{"formula": "CoNb intermetallic", "sg": "Pm3̄m, cubic", "xc": "PBEsol+DMFT", "maximum long-time d-shell magnetic moment in the paramagnetic phase [μB]": 0.980, "largest equal-time local magnetic moment of any d shell [μB]": 1.765, "mass enhancement m*/m": 2.696}
{"formula": "Zr3TiC2Sn2", "sg": "P3m1", "xc": "HISS+SOC", "electronic DOS in a window of about ±0.2 eV centered on the Fermi energy [states/eV per atom]": 0.309}
{"formula": "FeSc₂Si₂ (iron scandium silicide)", "sg": "Immm, orthorhombic", "xc": "HSE06", "theoretical Eg [eV]": 0.00}
{"formula": "Rh₈Ni intermetallic", "sg": "I4/mmm, tetragonal", "xc": "WC", "remark": "doubtful: it includes the strain energy of another functional's geometry", "formation energy from the elements [eV per atom]": 0.03}
{"formula": "Cu₃NbSe₃Te", "sg": "R3m, rhombohedral", "xc": "r²SCAN", "electron band mass [mₑ]": 1.03}
{"formula": "Zr₂TiTaS₈ (zirconium titanium tantalum sulfide)", "sg": "P3̄m1, trigonal", "xc": "r2SCAN+D3(BJ)", "crystallographic density Dx [g/cm3]": 4.422, "average distance from each atom to its closest neighbor [Å]": 2.503, "lattice parameter along the a axis [Å]": 3.531, "c-axis length [Å]": 23.23, "Ta-site bond length averaged over the 6 nearest neighbours [Å]": 2.498}
{"formula": "Nb5W2", "sg": "I4/mmm", "xc": "PET-OMat-S (machine-learned potential)", "elastic modulus C44 [GPa]": 12.75, "Voigt-Reuss-Hill Poisson ratio ν_VRH": 0.431, "longitudinal sound velocity vl (polycrystalline) [km s⁻¹]": 4.605, "transverse acoustic velocity vT in polycrystalline form [km s⁻¹]": 1.601, "Debye temperature from elastic constants [K]": 208.3}
{"formula": "HfV₂Te₄ (hafnium vanadium telluride)", "sg": "Cm, monoclinic", "xc": "HSE06", "theoretical Eg^dir [eV]": 0.509, "maximum spin magnetic moment on a single atom [μB]": 2.560}